Simulation summary

compound & space group & system & method & remark & result & measured \\
\hline
CuAu & P$\bar{3}$m1, No. 164 & - & r²SCAN+SOC & - & DOS near E$_{F}$ (about ±0.2 eV) 0.302 states/eV per atom; average electron speed at the Fermi level 10.82 10⁵ m/s & - \\
InGa$_{2}$AlSb$_{2}$As$_{2}$ & Amm2, No. 38 & - & PET-MAD-S 1.6 (machine-learned potential) & - & longitudinal wave velocity of the polycrystalline aggregate 4.275 km/s; polycrystalline shear wave velocity 2.415 km/s; Debye temperature from elastic wave velocities 265.8 K & - \\
1T-PdSe$_{2}$ & - & [0001]–[1$\bar{1}$00] shear strain: +1.5% & DFT-HSE06 & - & calculated bandgap 0.00 eV & unstrained PdSe2 (Pbca): band gap = 0.4 eV (thermal gap) \\
tetragonal ZrO$_{2}$ & - & - & DFT-r2SCAN & - & a-axis lattice constant 3.601 Å; lattice parameter c 5.228 Å; crystallographic density D$_{x}$ 6.036 g/cm³; nearest-neighbor distance averaged over all atoms 2.074 Å; shortest Zr–X distance (X in the first shell) 2.074 Å; distance from Zr to its farthest first-shell neighbor 2.074 Å & a = 5.11 Å (tetragonal, face-centred fluorite-type cell), density = 6.09 g/cm³ (tetragonal, ceramic, Y2O3-stabilised) \\
ordered ZnSe$_{0.5}$Te$_{0.5}$ & I$\bar{4}$2d, No. 122 & - & DFT-PBEsol & - & formation energy -0.52 eV atom⁻¹ & - \\
Zn$_{3}$InAl & P6$_{3}$mc, No. 186 & - & PET-OMat-S (machine-learned potential) & - & Hill-averaged shear modulus G$_{H}$ 11.84 GPa; Hill Young's modulus E$_{H}$ 33.11 GPa; elastic stiffness coefficient c$_{11}$ 72.10 GPa; elastic stiffness coefficient c$_{12}$ 45.75 GPa; elastic stiffness coefficient c$_{13}$ 43.10 GPa; elastic stiffness coefficient c$_{33}$ 83.86 GPa & - \\
Zr$_{2}$AuCu & Pmm2, No. 25 & - & DFT-HSE06 & - & calculated bandgap 0.00 eV & - \\
WRuIrRh & Pmmm & - & DFT (LDA) & - & DOS near E$_{F}$ (about ±0.2 eV) 0.490 states/eV per atom; average electron speed at the Fermi level 5.608 10⁵ m/s & - \\
Sr$_{4}$TiSnO$_{8}$ & C2/m, No. 12 & - & DFT-r2SCAN & doubtful & reciprocal of the direction-averaged inverse hole effective mass 1.602 m_0 & - \\
KSe & P63/mmc & - & MS2 & - & mean atomic volume 34.2 A^3/atom & - \\
ordered Si$_{1.5}$Ge$_{1.5}$N$_{4}$ & R$\bar{3}$m, No. 166 & - & DFT-HSE06 & - & crystallographic density D$_{x}$ 5.483 g/cm³; nearest-neighbor distance averaged over all atoms 1.876 Å; a-axis lattice constant 5.608 Å; lattice parameter c 13.82 Å; average first-shell bond length around the Ge site 1.903 Å & - \\
Zr$_{2}$Pt$_{2}$AlSb & I$\bar{4}$2d, No. 122 & fixed Zr$_{2}$Ni$_{2}$AlSb cell & DFT-HSE06 & - & nearest-neighbor distance averaged over all atoms 2.565 Å; mean bond length between the Pt site and its 8 nearest neighbours 2.600 Å & - \\
MnNi2SnN & P4/mmm & - & HSEsol & - & DOS near E$_{F}$ (about ±0.4 eV) 0.309 states/eV per atom; spin polarization near E$_{F}$ 9.42 %; maximum phonon frequency at Γ (simulation cell) 605.5 cm^-1; maximum atom-resolved spin moment 3.312 μ_B & - \\
C & Fd$\bar{3}$m, No. 227 & under uniaxial strain of -1.5% in the [110] direction & DD-RSH-CAM & - & calculated bandgap 5.54 eV & unstrained C (diamond, Fd-3m): band gap = 5.45 eV (298 K) \\
Cs3SO4F & P-43m & - & SevenNet-l3i5 (machine-learned potential) & without LO-TO splitting & highest optical phonon frequency at Γ 1015 cm^-1 & - \\
2H-TaS$_{2}$ & P6$_{3}$/mmc, No. 194 & under uniaxial strain of +1.5% in the [1$\bar{1}$00] direction & DFT (LDA) & - & calculated bandgap 0.00 eV & - \\